Task: estimate the r2SCAN on HSE06 geometries result for substitutional N on the C site next to a C antisite on the Si site in 4H-silicon carbide (4H polytype, charge 0, spin 1/2, on the hexagonal site of C and the quasi-cubic site of Si, about Cs symmetry, nucleus: Si with 4 C at 1.88 to 1.94 Å, 3.05 Å from the atom with the most spin, mean of 2 alike) (remark: the isotropic part lacks core polarization).
Answer: isotropic ²⁹Si hyperfine parameter A_iso -21.4 MHz and ²⁹Si anisotropic hyperfine parameter b (with A∥ = a + 2b) -2.07 MHz

Q: What does r2SCAN on HSE06 geometries give for substitutional Ag on the Si site in β-silicon nitride in P63/m, No. 176 (charge -1, spin 1, about Cs symmetry, nucleus: Si with 4 N at 1.69 to 1.74 Å, 3.19 Å from the atom with the most spin, mean of 2 alike) (remark: the isotropic part lacks core polarization)?
A: The isotropic ²⁹Si hyperfine parameter A_iso is 7.07 MHz and the ²⁹Si anisotropic hyperfine parameter b (with A∥ = a + 2b) is -0.74 MHz.

Q: What does DFT-HSE06 give for a Pt substitutional next to a Ga substitutional in c-silicon (charge 0, spin 1/2, about Cs symmetry, nucleus: Si with 3 Si at 2.34 to 2.36 Å and 1 Pt at 2.35 Å, 2.35 Å from the atom with the most spin) (remark: the isotropic part lacks core polarization)?
A: The isotropic ²⁹Si hyperfine parameter A_iso is -83.3 MHz and the ²⁹Si anisotropic hyperfine parameter b (with A∥ = a + 2b) is -25.7 MHz.